| crystal | system | method | Bader effective charge of nitrogen in the ground state [e] | Bader atomic charge q(N) in the core-hole final state, hole charge counted [e] |
|---|---|---|---|---|
| bare, unpassivated (100) TiN | surface N atom (bonded to 5 Ti, and to Si of the adsorbate; 0.3 Å above the adsorbate-free surface's top heavy atom) beside intact adsorbed Si(nPr)(OMe)3, surface coverage 0.56 nm⁻² | r2SCAN on r2SCAN+rVV10 geometries | -2.00 | -1.61 |